{"compound": "c-In₂O₃", "system": "N substitutional on O, Q = +3, S = 1, ~C1", "method": "PBEsol on HSE06 geometries", "net spin on all the In atoms [electrons]": 0.07, "net spin on all the N atoms [electrons]": 1.12, "net spin on all the O atoms [electrons]": 0.81}